First-principles data

According to r2SCAN on HSE06 geometries, the aluminum-boron pair (Al_{B}–B_{N}) in h-BN (at the measured lattice, charge -1, spin 1/2, about Cs symmetry, nucleus: Al with 3 N at 1.77 to 2.05 Å and 1 B at 1.91 Å, part of the defect, 1.91 Å from the atom with the most spin) (remark: the isotropic part lacks core polarization) has an isotropic ²⁷Al hyperfine coupling a of 272 MHz and an axial ²⁷Al hyperfine coupling b (A∥ = a + 2b) of 23.5 MHz.
At the r2SCAN on HSE06 geometries level, an osmium dopant on an aluminum site (Os_{Al}) in wurtzite AlN (charge 0, spin 1/2, about Cs symmetry, nucleus: Al with 4 N at 1.88 to 1.91 Å, 3.25 Å from the atom with the most spin) (remark: the isotropic part lacks core polarization) shows an isotropic ²⁷Al hyperfine coupling a of 12.1 MHz and an axial ²⁷Al hyperfine coupling b (A∥ = a + 2b) of 0.76 MHz.